Computed values

crystal; space group; case; method; result
Ag2ZnI4; Pmn21; Ga substituting for Zn, 1 in 4; HSE06; "lattice constant a 9.290 Å; lattice constant b 7.782 Å; lattice constant c 7.443 Å; mean distance from the doped site to its 4 nearest neighbours 2.819 Å; change in volume per atom 1.118 %"
WMo2Ge3Si3; Cm; -; r2SCAN; "lattice constant a 8.629 Å; lattice constant b 3.264 Å; lattice constant c 9.799 Å"